Computed values

DFT-PBEsol predicts that a neutral Li interstitial in YScTa2O8 in P2 (24-atom cell, from the pure elements) has a formation enthalpy of 0.64 eV.

r2SCAN+D3(BJ)-ATM+SOC predicts that a neutral native N interstitial (N_i) in NbW2CN2 in C2, monoclinic (24-atom supercell, referenced to the pure elements) (remark: doubtful: it includes the strain energy of another functional's geometry) has a formation enthalpy of 4.59 eV.

DFT-PBE predicts that a neutral Ta-on-Ru antisite (Ta_Ru) in TaRuN in P4/nmm, tetragonal (24-atom supercell, referenced to the pure elements) has a formation enthalpy of -1.77 eV.

r2SCAN+rVV10 predicts that a neutral Se-on-Bi antisite (Se_Bi) (next to 3 S and 3 Se) in Bi2Sb2S3Se3 in Cm, monoclinic (30-atom supercell, referenced to the pure elements) (remark: doubtful: it includes the strain energy of another functional's geometry) has a formation enthalpy of 2.05 eV.

PET-OMat-S (machine-learned potential) gives a neutral As-on-In antisite (site 1 of 3) in In3GaPAs3 in Pmm2 (32-atom cell, from the pure elements) a formation enthalpy of 1.53 eV.

DFT (LDA) gives a neutral Ru-site vacancy (V_Ru) (next to 4 Al and 4 Ru) in Ru3Al in Fm-3m, cubic (supercell of 32 atoms, under aluminum-rich conditions) a formation enthalpy of 0.30 eV.

DFT (LDA) gives a neutral C-site vacancy (V_C) in Si4GeC3 in P-43m, cubic (32-atom supercell, referenced to the pure elements) (remark: doubtful: it includes the strain energy of another functional's geometry) a formation enthalpy of -0.84 eV.

MACE-MPA-0 (machine-learned potential) predicts that a neutral H interstitial in wurtzite GaP in P63mc (36-atom cell, Ga-rich) has a formation enthalpy of 1.16 eV.

SevenNet-0 (machine-learned potential) gives a neutral Sc-on-Cu antisite in ScCu2GaO4 in P-3m1 (32-atom cell, from the pure elements) a formation enthalpy of -2.60 eV.

BLYP predicts that a neutral Si-site vacancy (V_Si) in fluorite-type cobalt disilicide (supercell of 24 atoms, under silicon-rich conditions) (remark: doubtful: it includes the strain energy of another functional's geometry) has a formation enthalpy of 1.17 eV.

DFT-PBE gives a neutral Hf-on-Ti antisite (Hf_Ti) in hafnium titanate (HfTiO4) in Pmn21, orthorhombic (24-atom supercell, referenced to the pure elements) (remark: doubtful) a formation enthalpy of -1.11 eV.

PET-OMat-S+D3(BJ) (machine-learned potential) gives a neutral native Ga interstitial (Ga_i) in Ga2TeSe in P3m1, trigonal (48-atom supercell, referenced to the pure elements) a formation enthalpy of 0.81 eV.

r2SCAN+D3(BJ) gives a neutral Se-site vacancy (V_Se) (site 5 of 5) in Mo4Se5S3 in Cm, monoclinic (24-atom supercell, referenced to the pure elements) a formation enthalpy of 3.16 eV.

PET-OMat-S (machine-learned potential) predicts that a neutral Pt interstitial in PtTe in R-3m (28-atom cell, Te-rich) has a formation enthalpy of 1.41 eV.

MACE-MPA-0 (machine-learned potential) gives a neutral Cu-site vacancy (V_Cu) in stannite CZGeS in I-42m, tetragonal (32-atom supercell, referenced to the pure elements) a formation enthalpy of 0.56 eV.

PET-OMAD-S (machine-learned potential) predicts that a neutral K vacancy (16-fold site) in K2Ga3 in I4/mmm (30-atom cell, K-rich) has a formation enthalpy of 0.46 eV.

SevenNet-0 (machine-learned potential) predicts that a neutral O-site vacancy (V_O) (site 6 of 6) in Mg3CdZn2O6 in P3m1, trigonal (36-atom supercell, referenced to the pure elements) has a formation enthalpy of 4.98 eV.

DFT-r2SCAN gives a neutral Si-site vacancy (V_Si) (next to 5 Si, 2 Ta and 3 W) in TaW3Si8 in P4/mmm, tetragonal (24-atom supercell, referenced to the pure elements) a formation enthalpy of 2.79 eV.

PET-MAD-S 1.6 (machine-learned potential) predicts that a neutral Mo-on-Se antisite (Mo_Se) (site 1 of 3) in TaMoSe3Te in P3m1, trigonal (24-atom supercell, referenced to the pure elements) (remark: doubtful: it includes the strain energy of another functional's geometry) has a formation enthalpy of 4.39 eV.

PET-OMat-S+D3(BJ) (machine-learned potential) predicts that a neutral O vacancy (4-fold site) in monoclinic HfO2 in P21/c (24-atom cell, Hf-rich) has a formation enthalpy of 1.11 eV.

DFT-r2SCAN predicts that a neutral O-site vacancy (V_O) (3-fold site) in MgSn2O4 in Imma, orthorhombic (28-atom supercell, referenced to the pure elements) (remark: doubtful: it includes the strain energy of another functional's geometry) has a formation enthalpy of 3.62 eV.

DFT (LDA) predicts that a neutral native O interstitial (O_i) in alpha-LiSiNO (32-atom supercell, referenced to the pure elements) (remark: doubtful: it includes the strain energy of another functional's geometry) has a formation enthalpy of 0.51 eV.

DFT-r2SCAN gives a neutral O-site vacancy (V_O) (site 2 of 4) in CdZn6O7 in C2/m, monoclinic (42-atom supercell, referenced to the pure elements) (remark: doubtful: it includes the strain energy of another functional's geometry) a formation enthalpy of 4.09 eV.

DFT-r2SCAN predicts that a neutral Pt-site vacancy (V_Pt) (next to 2 S and 4 Se) in SnPt3SSe7 in Pm, monoclinic (24-atom supercell, referenced to the pure elements) (remark: doubtful: it includes the strain energy of another functional's geometry) has a formation enthalpy of 3.30 eV.

r2SCAN+D3(BJ) gives a neutral Mo-site vacancy (V_Mo) (site 1 of 2) in NbWMo2Se8 in Pmm2, orthorhombic (24-atom supercell, referenced to the pure elements) a formation enthalpy of 5.61 eV.

DFT-r2SCAN gives neutral O at an interstitial site (O_i) in wurtzite aluminium nitride (supercell of 36 atoms, under aluminum-rich conditions) (remark: doubtful) a formation enthalpy of 1.46 eV.

DFT-PBEsol predicts that a neutral Ge-site vacancy (V_Ge) (site 3 of 4) in Ge6TeSe5 in Cm, monoclinic (36-atom supercell, referenced to the pure elements) has a formation enthalpy of 0.68 eV.

MACE-MPA-0 (machine-learned potential) gives a neutral Ru-site vacancy (V_Ru) in marcasite-type ruthenium diarsenide in Pnnm, orthorhombic (supercell of 24 atoms, under ruthenium-rich conditions) a formation enthalpy of 2.60 eV.

DFT (LDA) gives a neutral Al-site vacancy (V_Al) (site 1 of 2) in InGaAl2O6 in R3, rhombohedral (40-atom supercell, referenced to the pure elements) (remark: doubtful: it includes the strain energy of another functional's geometry) a formation enthalpy of 12.23 eV.

PET-OMat-S (machine-learned potential) gives a neutral Ni-site vacancy (V_Ni) in CoNiSi in F-43m, cubic (24-atom supercell, referenced to the pure elements) a formation enthalpy of -0.75 eV.

DFT-PBE gives a neutral O-site vacancy (V_O) (next to 1 Ir and 2 Rh) in RhIrO4 in Cmmm, orthorhombic (24-atom supercell, referenced to the pure elements) a formation enthalpy of 3.10 eV.

revTPSS gives a neutral C-site vacancy (V_C) in 2H-carborundum (supercell of 48 atoms, under silicon-rich conditions) (remark: doubtful: it includes the strain energy of another functional's geometry) a formation enthalpy of 4.34 eV.